Calculated properties

compound & space group & case & theory & remark & result \\
\hline
clean Rh(111) & - & Cl atom (bonded to W) of intact adsorbed WOCl4, adsorbed at an areal density of 1.01/nm² & PBEsol ΔSCF on r2SCAN+rVV10 geometries & its lab check passed, but had no case like this; partly dissociated, with a bond stretched by over 18%; at best metastable, as a reacted form is lower; a charge-transfer final state, so the main line may lie higher & core-level Cl 2p3/2 binding energy (from the Fermi level, calibrated to one measured line) 198.10 eV \\
amorphous Ga-Zn-O with Ga:Zn = 5:1 & - & Ga atom (with a share of the trapped electrons; neighbours O at 1.85, 1.90 and 1.94 Å; nearest metal Ga at 2.41 Å; 1.57 Å from the defect) at an O vacancy (charge 0; the missing O was bonded to 2 Ga and 1 Zn; nearest metals Ga at 1.4 Å, Ga at 1.6 Å, Zn at 2.3 Å, Ga at 2.8 Å and Ga at 3.2 Å) & r²SCAN & a learned potential made the glass & gain of s electrons in the atom's sphere (relative to the same atom without the defect) 0.10 \\
hafnium(IV) carbide & No. 225 & Cd impurity, chemical potentials bounded by the elemental phases or spontaneous vacancy formation, competing compounds not considered & r²SCAN & not checked against measurements & equilibrium activation energy of diffusion as an interstitial, from its most stable site (Hf-rich) 7.41 eV; equilibrium activation energy of diffusion as an interstitial, from its most stable site (C-rich) 7.09 eV \\
a-InGaZnO (In:Ga:Zn = 2:3:1) & - & O atom (neighbours Ga at 1.89 Å (which has 4 O), Zn at 1.93 Å (3 O), In at 2.24 Å (5 O), In at 2.32 Å (5 O); 3.08 Å from the defect) at an O vacancy with one H 6.0 Å away (charge -1; as H on metal; the missing O was bonded to 1 In and 2 Ga; the metals nearest to the vacant site are In at 2.0 Å, Zn at 2.3 Å, Ga at 2.5 Å, Ga at 3.0 Å and In at 3.1 Å) & LAK on r2SCAN geometries & such values missed their lab check; a learned potential made the glass; it may ionize in a larger cell; metals trap two of the electrons, and in HSE06 such forms are almost never as stable as charge +1; the sign means little, as η is near 1 & quadrupole coupling C_Q of ¹⁷O 2.56 MHz; field-gradient asymmetry η 0.94 \\
a-HfO$_2$ (6.7 OH/nm²) & - & band of the O-H stretch of hydrogen-bonded OH bonded to two Hf (the higher in wavenumber of 2 such; one mode per cell) at the reacting site after the step O-H* + MoO2Cl2 → O-MoO2Cl* + HCl, cell area 1.2 nm² & r2SCAN+rVV10 & not checked against measurements; one small patch, and a learned potential made the glass; the product may have lower forms & infrared intensity (per cell, field normal to the surface) 36 km/mol \\
Si (Fd-3m) with Zn on 1.56% of the Si sites (7.7×10²⁰ cm⁻³) & - & periodic array of neutral dopants, at the undoped r2SCAN lattice, no spin-orbit coupling & r²SCAN & the same calculation in HSE06 missed its lab check & calculated change in the band gap (undoped host with as many holes in jellium) 0.032 eV; optical effective mass (undoped host with as many holes in jellium) 0.395 m_e; unscreened plasma energy (undoped host with as many holes in jellium) 2.32 eV \\
the gas-phase protolysis SiH(N(CH3)2)3 + CH3OH → Si(N(CH3)2)3(OCH3) + H2 & - & - & transition-state theory with Eckart tunneling on ωB97M-V//ωB97X-D3(BJ) & this method missed its lab check on rates & log10 of the rate constant in cm³ molecule⁻¹ s⁻¹ (100 °C, high-pressure limit) -32.7; log10 of the rate constant in cm³ molecule⁻¹ s⁻¹ (200 °C, high-pressure limit) -29.0; log10 of the rate constant in cm³ molecule⁻¹ s⁻¹ (300 °C, high-pressure limit) -26.5; log10 of the rate constant in cm³ molecule⁻¹ s⁻¹ (400 °C, high-pressure limit) -24.7 \\
gaseous SO2H2 & - & name: dihydridodioxosulfur & binary-encounter-Bethe (BEB) theory on G0W0 levels//ωB97X-D3(BJ) & not checked against measurements & electron-impact ionization rate coefficient (Maxwellian electrons, kT = 2 eV) 5.6e-17 m³/s; electron-impact ionization rate coefficient (Maxwellian electrons, kT = 3 eV) 6.5e-16 m³/s; electron-impact ionization rate coefficient (Maxwellian electrons, kT = 5 eV) 5.6e-15 m³/s; electron-impact ionization rate coefficient (Maxwellian electrons, kT = 10 eV) 3.6e-14 m³/s \\
the reaction SiH3N(CH3)2* → SiH2N(CH3)2* + H* on Si-terminated C54-TiSi2(111) precovered with 10.3 Cl per nm² & - & 1.36 nm² cell & harmonic transition-state theory on r2SCAN+rVV10//rev-vdW-DF2 & the same calculation in rev-vdW-DF2 missed its lab check on clean surfaces' barriers; the surface itself rearranges; the layer rearranges into a lower form than its reference; it may split as it lands; the layer has a lower arrangement that the search missed; counts from the reactant's rearranged layer; the top may be too high, as its layer is in a higher form than the reactant's; may include a further rebuilding of the surface; may be too fast, as any rise to the separated fragments isn't counted & log10 of the forward rate constant in s⁻¹ (200 °C) -3.5; log10 of the forward rate constant in s⁻¹ (300 °C) -0.7; log10 of the forward rate constant in s⁻¹ (400 °C) 1.3 \\
ALD surface step Si$_2$H$_6$* + Cl* → SiH$_3$SiH$_2$* + HCl* on Ru(0001) with 5.9 nm⁻² of preadsorbed Cl & - & surface cell area 1.02 nm² & harmonic transition-state theory on optB88-vdW//rev-vdW-DF2 & the same calculation in rev-vdW-DF2 missed its lab check on clean surfaces' barriers; an adsorbate has partly split; it may split as it lands; the barrier may be too high, as the path starts above the reactants' lowest state; a lower path, on which other bonds change too, may exist; the barrier may be too low, as DFT didn't follow the whole path & log10 of the forward rate constant in s⁻¹ (200 °C, per site at unit coverages) -6.6; log10 of the forward rate constant in s⁻¹ (300 °C, per site at unit coverages) -3.2; log10 of the forward rate constant in s⁻¹ (400 °C, per site at unit coverages) -0.8 \\
a shorted capacitor of polar (Pca21) ZrO2 (001) between Mo(110) electrodes & - & 8 cation planes thick, bcc Mo strained to fit the film, abrupt single-domain model, polarization counted from cubic fluorite, with 1/2 O removed and 1/2 N added for each outermost cation at its top interface, polarized away from the top interface & r2SCAN+rVV10 & not checked against measurements & out-of-plane electric field in the film (negative if it opposes the polarization) 0.5 MV/cm \\
MnP-type RhSi(011) slab with one Pd-for-Si substitution 4.2 Å from its Si-terminated surface & - & lattice parameters b < a < c & rev-vdW-DF2 & - & height of Pd above the clean surface's top atoms -4.22 Å; displacement of Pd from the lattice site 0.24 Å; distance from Pd to the nearest Si 2.43 Å; distance from Pd to the nearest Rh 2.60 Å; Bader charge of Pd -0.42 e; largest displacement of a host atom 0.38 Å \\
rhombohedral lithium metaniobate & No. 161 & Mn dopant on a Nb site & r2SCAN with HSE06 band edges & this method missed its lab check on levels & zero phonon line (hole capture at charge -2) 3.34 eV; relaxation energy (hole capture at charge -2) 0.99 eV; mean phonon energy (hole capture at charge -2) 76 meV; lower bound on the Huang Rhys factor (hole capture at charge -2) 13.0; classical barrier to nonradiative capture (hole capture at charge -2) 1.40 eV; emission width at 300 K (hole capture at charge -2) 0.68 eV \\
hydroxylated (101) face of α-cristobalite SiO$_2$ with 4.9 OH nm⁻² present as single silanols & - & band of the O-H stretch of weakly hydrogen-bonded OH bonded to Hf (one mode per cell) at the reacting site before the step O-Hf(C5H5)(OH)2* + H2O → O-Hf(OH)3* + CpH (earlier: HfCp(NMe2)3 binds at O-H and loses NMe2 as HNMe2, then H2O replaces the grafted group's NMe2 with OH, releasing HNMe2 (twice)), cell area 1.6 nm² & rev-vdW-DF2 & not checked against measurements & infrared intensity (per cell, field normal to the surface) 30 km/mol \\
a free-standing (-111) film of 6 cation layers cut from monoclinic (P21/c) Hf0.5Zr0.5O2 & - & Hf and Zr in alternate planes, bare, doped with 2 Lu for Hf and 1 O vacancy per 44 Å² cell, dopants in the middle layers & r2SCAN+rVV10 & not checked against measurements & mean change on doping in the bond vectors of cation layer 1 (counted from the surface, mean of both faces) 0.06 Å; mean change on doping in the bond vectors of cation layer 2 (counted from the surface, mean of both faces) 0.08 Å; mean change on doping in the bond vectors of cation layer 3 (counted from the surface, mean of both faces) 0.29 Å \\
hydroxylated anatase TiO2(001), with 4.7 terminal OH per nm² & - & reaction OH* + EtOH → OEt* + H2O (surface group's replacement), 1.28 nm² cell & r2SCAN+rVV10 & - & length of the new Ti-O bond in the product 1.82 Å \\